Calculated properties

Calculations on a Cl atom (bonded to P; one of 3 alike) of intact adsorbed PCl3 on bare NiAl(110) surface (surface coverage 1.08 nm⁻²) with r²SCAN ΔSCF on r²SCAN+rVV10 geometries (remark: not checked against measurements; at best metastable, as a reacted form is lower) yield a core-level Cl 2p3/2 binding-energy shift (relative to Cl bonded to P in gaseous PCl3, after adding the adsorbate-free surface's work function) of -2.46 eV, an initial-state part of the Cl 2p3/2 shift (relative to Cl bonded to P in gaseous PCl3, after adding the adsorbate-free surface's work function) of 0.29 eV and a final-state (screening) part of the Cl 2p3/2 shift (relative to Cl bonded to P in gaseous PCl3, after adding the adsorbate-free surface's work function) of -2.75 eV.

Calculations on H_i migration in zirconium(III) nitride in #225 (without tunneling correction, p(H2) = 1 bar, dilute limit assumed, compound formation ignored) with r²SCAN+rVV10 + harmonic transition-state theory on rescaled r²SCAN geometries and vibrations (remark: not checked against measurements) yield a log10 of the permeability in atoms/(m s) (100 °C) of -18.1, a log10 of the permeability in atoms/(m s) (400 °C) of -1.2 and a log10 of the permeability in atoms/(m s) (800 °C) of 6.6.

Calculations on an O atom (bonded to 1 In, 1 Ga and 2 Zn; 3.06 Å from the defect) at an O vacancy (charge 0; the missing O was bonded to 3 In and 1 Zn; nearest metals In at 1.5 Å, Zn at 1.8 Å, In at 2.3 Å, In at 2.9 Å and Zn at 3.3 Å) in amorphous indium gallium zinc oxide with an atomic ratio of In:Ga:Zn = 5:1:6 with DFT (r2SCAN) (remark: not checked against measurements; a learned potential made the glass; with the core hole its sign may differ) yield an initial-state O 1s binding-energy shift (relative to its element's mean in the defect-free film) of 0.02 eV and an initial-state O 1s binding-energy shift (relative to the same atom without the defect) of 0.16 eV.

With DFT (PBEsol), we obtain for wurtzite ZnO with Mg on 8.33% of the cation sites (stress-free, one quasi-random Zn44Mg4O48 cell, uniform polarization reversal through the layered hexagonal structure) (remark: not checked against measurements) a switching barrier of 105.7 meV per formula unit and an energy of the reversed state relative to the start, with the dopants left in place of 0.0 meV per formula unit.